DFT results

Within DFT (PBEsol), ordered Rh₃As₀.₅P₁.₅ in No. 42 is found to have an average DOS within approximately ±0.4 eV of the Fermi level of 0.557 states/eV per atom and a highest zone-center phonon frequency of the computed cell of 417.1 1/cm. Within DFT (PBEsol), ordered PbGe₃.₅Si₀.₅ in No. 44 is found to have an average DOS within approximately ±0.4 eV of the Fermi level of 0.112 states/eV per atom and a highest zone-center phonon frequency of the computed cell of 337.9 1/cm. Within optPBE-vdW, AlB2-type NbB₂ in No. 191 is found to have an average DOS within approximately ±0.4 eV of the Fermi level of 0.362 states/eV per atom, a direction-averaged Drude plasma frequency of 8.370 eV, an ab-plane unscreened plasma frequency of 8.303 eV, a free-carrier plasma energy in the c direction of 8.503 eV, a (ρλ)_avg over directions of 5.989 10⁻¹⁶ Ω m² and a basal-plane resistivity scaling figure of merit (ρ0λ) of 6.026 10⁻¹⁶ Ω m². Within r2SCAN+D3(BJ), Sn₃NbS₈ in No. 164 (at 1 GPa) is found to have an average DOS within approximately ±0.4 eV of the Fermi level of 0.287 states/eV per atom. TaInSe₄ in No. 13 was studied in rev-vdW-DF2, where its average DOS within approximately ±0.4 eV of the Fermi level equals 0.218 states/eV per atom. Within HISS, IrTi₃TaHf in No. 160 is found to have an average DOS within approximately ±0.4 eV of the Fermi level of 0.634 states/eV per atom and an energy relative to the composition-weighted average of Ta₂Ti₃Ir and Hf₂Ti₃Ir in their R-3m forms of -3.005 meV per atom. Ba3Hg2Cd2As4 in P-3m1 was studied in hybrid DFT (HSE06), where its average DOS within approximately ±0.4 eV of the Fermi level equals 0.311 states/eV per atom. ordered Ta₀.₅Nb₀.₅Co₂Al₃ in No. 139 was studied in HISS, where its average DOS within approximately ±0.4 eV of the Fermi level equals 0.269 states/eV per atom. Ti₅ZrN₆ in No. 164 was studied in DFT (PBEsol), where its average DOS within approximately ±0.4 eV of the Fermi level equals 0.383 states/eV per atom, its Voigt–Reuss–Hill shear modulus equals 193.8 GPa, its aggregate Young's modulus Y (VRH) equals 475.9 GPa, its elastic stiffness c11 equals 534.0 GPa, its elastic stiffness c12 equals 145.8 GPa and its elastic stiffness c13 equals 189.3 GPa. Al₄Ru₅IrMo₂ in No. 139 was studied in optPBE-vdW, where its average DOS within approximately ±0.4 eV of the Fermi level equals 0.520 states/eV per atom and its energy relative to the composition-weighted average of MoIr₃Al₂ and MoRu₃Al₂ in their P4/mmm forms equals -22.64 meV per atom. Within r2SCAN+D3(BJ), SnHfS₂Se₂ in No. 2 is found to have an average DOS within approximately ±0.4 eV of the Fermi level of 0.134 states/eV per atom. Fe₃Ge in No. 223 was studied in DFT (r2SCAN) (remark: doubtful: two programs disagree under PBEsol), where its average DOS within approximately ±0.4 eV of the Fermi level equals 0.427 states/eV per atom.